Compound  Case  Theory  Remark  log10(R_W(110)/R_Si3N4) for uptake at 150 °C  log10(R_W(110)/R_Si3N4) for uptake at 250 °C  log10(R_W(110)/R_Si3N4) for uptake at 350 °C
uncovered W(110) vs. NH2/NH-terminated amorphous Si3N4 (4.3 and 4.3 per nm² respectively)  initial uptake of tetrakis(dimethylamido)molybdenum after the inhibitor acetylacetone (enol) (100 Pa; a full layer wherever it stays), precursor at 10 Pa  transition-state theory on rev-vdW-DF2//r²SCAN+rVV10 (no better than guessing on published processes)  this method missed its lab check on sticking probabilities; first steps on ideal surfaces, not a film's selectivity; one patch of a glass that a learned potential made; the reference surface relaxed to a lower form; the slab has a lower form; this approach missed its lab check on selectivity  -16.7  -14.2  -12.4